DFT results

At the PBE0-D3(BJ)/SMD//B3LYP-D4 level, the aqueous reaction H3PO4 + GeCl(OH)2(OGeH3) → P(O)(OH)2(OGeCl(OH)2) + GeH3(OH) (undissociated molecules at 1 mol/L in pure water, no explicit solvent) (remark: checked against only a few measurements) shows a ΔG at 25 °C of 8.4 kJ mol⁻¹.
At the HISS level, carbon in an interstitial position in 2H-aluminium nitride (net magnetization 0 μB (q = +4), 1 μB (q = +3)) (remark: one charge is never the lowest (negative U); the same atoms are lower as another defect; an unsure charge correction; such values missed their lab check) shows an E<sub>em</sub> for electron capture at q = +4 (vertical, if radiative) of 3.60 eV, a vertical excitation energy from the defect level to the CBM, initial charge state +3 of 6.55 eV, a vertical optical emission energy, defect to valence band, charge +3 before capture of 0.07 eV and a vertical photoionization energy for hole emission from charge state +4 of 3.02 eV.